Computed values

With r2SCAN+rVV10, we obtain for Bi₄Ba₁₀O₃ (space group I4/mmm) an oxygen 2p occupation number per atom of 5.3 and an occupied O 2p band centre relative to EF of -4.36 eV.

With r2SCAN, we obtain for GaAu₄Ge (space group P2/m) a germanium 4s occupation number per atom of 1.8, an occupied Ge 4s band centre relative to EF of -8.28 eV, a germanium 4p occupation number per atom of 2.8 and an occupied Ge 4p band centre relative to EF of -4.11 eV.

With r2SCAN, we obtain for Sc2BiS (space group R3m) a sulfur 3p occupation number per atom of 4.7 and an occupied S 3p band centre relative to EF of -5.38 eV.

With r2SCAN, we obtain for La5Sn2Si2 (space group Cmce) a tin 5p occupation number per atom of 2.9, an occupied Sn 5p band centre relative to EF of -1.40 eV, a silicon 3p occupation number per atom of 3.0 and an occupied Si 3p band centre relative to EF of -1.99 eV.